Task: estimate the r2SCAN+rVV10 result for orthorhombic Cs3YBi2 (space group Ibam).
Answer: barycentre of the filled part of the Bi 6p band referenced to the valence band edge Ev -0.98 eV

Task: estimate the r²SCAN result for orthorhombic MgHgSnS4 (space group Imma).
Answer: barycentre of the filled part of the S 3p band referenced to the valence band edge Ev -1.98 eV

Task: estimate the r²SCAN result for orthorhombic AgCrHfSe4 (space group Imma).
Answer: barycentre of the filled part of the Se 4p band referenced to the valence band edge Ev -3.05 eV

Task: estimate the r2SCAN+rVV10 result for monoclinic BaLuAgTeS2 (space group P21/m).
Answer: barycentre of the filled part of the Lu 4f band referenced to the valence band edge Ev -5.64 eV, Te 5s electron count per atom (filled states) 1.8, barycentre of the filled part of the Te 5s band referenced to the valence band edge Ev -11.39 eV, Te 5p electron count per atom (filled states) 4.9, barycentre of the filled part of the Te 5p band referenced to the valence band edge Ev -2.77 eV and S 3p electron count per atom (filled states) 5.0

Task: estimate the r2SCAN+rVV10 result for rhombohedral CsPaI6 (space group R-3m).
Answer: barycentre of the filled part of the I 5p band referenced to the valence band edge Ev -1.72 eV

Q: What does r2SCAN+rVV10 give for NaBaSbS3 (space group P21/c)?
A: The barycentre of the filled part of the S 3p band referenced to the valence band edge Ev is -1.79 eV.

Q: What does r2SCAN+rVV10 give for YHIBr (space group R3m)?
A: The barycentre of the filled part of the Br 4p band referenced to the valence band edge Ev is -2.57 eV.

Q: What does r2SCAN+rVV10 give for TlPt2S3 (space group R-3m)?
A: The barycentre of the filled part of the S 3p band referenced to the valence band edge Ev is -3.51 eV.

Task: estimate the r2SCAN+rVV10 result for Rb2SnCl6 (space group Fm-3m).
Answer: barycentre of the filled part of the Cl 3p band referenced to the valence band edge Ev -1.27 eV

Q: What does r2SCAN+rVV10 give for WMo3Se2S6 (space group P3m1)?
A: The barycentre of the filled part of the S 3p band referenced to the valence band edge Ev is -4.09 eV.

Q: What does r2SCAN+rVV10 give for KSn2Cl5 (space group I4/mcm)?
A: The barycentre of the filled part of the Cl 3p band referenced to the valence band edge Ev is -2.29 eV.

Q: What does r2SCAN+rVV10 give for orthorhombic KYCdTe3 (space group Cmcm)?
A: The barycentre of the filled part of the Te 5s band referenced to the valence band edge Ev is -10.50 eV, the Te 5p electron count per atom (filled states) is 4.9 and the barycentre of the filled part of the Te 5p band referenced to the valence band edge Ev is -1.86 eV.

Q: What does r2SCAN+rVV10 give for orthorhombic Na2CaSnAs2 (space group Pmc21)?
A: The barycentre of the filled part of the As 4p band referenced to the valence band edge Ev is -2.08 eV.

Task: estimate the r2SCAN+rVV10 result for KMnPaSe4 (space group P21/m).
Answer: barycentre of the filled part of the Pa 5f band referenced to the valence band edge Ev -1.72 eV, Se 4p electron count per atom (filled states) 4.6 and barycentre of the filled part of the Se 4p band referenced to the valence band edge Ev -2.71 eV

Task: estimate the r2SCAN+rVV10 result for SrGdAuSe3 (space group Cmcm).
Answer: barycentre of the filled part of the Se 4p band referenced to the valence band edge Ev -2.65 eV

Task: estimate the r2SCAN+U+rVV10 result for monoclinic PbCd2MnCl8 (space group P2/m).
Answer: barycentre of the filled part of the Mn 3d band referenced to the valence band edge Ev -2.82 eV, Cl 3p electron count per atom (filled states) 5.6 and barycentre of the filled part of the Cl 3p band referenced to the valence band edge Ev -2.16 eV

Q: What does r2SCAN+rVV10 give for monoclinic TlSrCdBr5 (space group C2/c)?
A: The barycentre of the filled part of the Br 4p band referenced to the valence band edge Ev is -1.17 eV.

Q: What does r2SCAN+rVV10 give for triclinic AmS2I2 (space group P-1)?
A: The barycentre of the filled part of the I 5p band referenced to the valence band edge Ev is -1.77 eV.

Q: What does r²SCAN give for tetragonal CuGaSnS4 (space group I-4)?
A: The barycentre of the filled part of the Sn 5s band referenced to the valence band edge Ev is -8.62 eV, the Sn 5p electron count per atom (filled states) is 1.9, the S 3p electron count per atom (filled states) is 4.6 and the barycentre of the filled part of the S 3p band referenced to the valence band edge Ev is -3.25 eV.

Task: estimate the r2SCAN+rVV10 result for orthorhombic Cs2SiAs2 (space group Ibam).
Answer: barycentre of the filled part of the As 4p band referenced to the valence band edge Ev -2.15 eV

Q: What does r2SCAN+rVV10 give for CsKEu2I6 (space group Amm2)?
A: The barycentre of the filled part of the Eu 4f band referenced to the valence band edge Ev is -0.11 eV, the I 5p electron count per atom (filled states) is 5.4 and the barycentre of the filled part of the I 5p band referenced to the valence band edge Ev is -3.72 eV.

Q: What does r2SCAN+rVV10 give for orthorhombic Rb2NaInSb2 (space group Ibam)?
A: The barycentre of the filled part of the Sb 5s band referenced to the valence band edge Ev is -8.27 eV, the Sb 5p electron count per atom (filled states) is 4.2 and the barycentre of the filled part of the Sb 5p band referenced to the valence band edge Ev is -1.27 eV.

Task: estimate the r2SCAN+rVV10 result for monoclinic SrPb3I2Br6 (space group C2/m).
Answer: barycentre of the filled part of the Br 4p band referenced to the valence band edge Ev -1.84 eV

Q: What does r2SCAN+U+rVV10 give for Bi2MnBr8 (space group C2/m)?
A: The barycentre of the filled part of the Br 4p band referenced to the valence band edge Ev is -2.04 eV.